Calculated properties

Crystal	Case	Theory	Remark	Areal density of contacts from the film's Sc to the electrode's Pt [per nm²]	Shortest length of contacts from the film's Sc to the electrode's Pt [Å]	Mean length of contacts from the film's Sc to the electrode's Pt [Å]
Pt(111)/w-Al₀.₆₇Sc₀.₃₃N(0001)/Pt(111) capacitor in short circuit	8 cation planes thick, ordered alloy with zigzag chains of the rarer cation, fcc Pt strained to fit the film, single domain, with 1/3 F added for each outermost cation at its top interface, polarized toward the top interface, at the interface that the polarization points toward	r²SCAN+rVV10	not checked against measurements; the film reconstructed here	14.5	2.68	3.03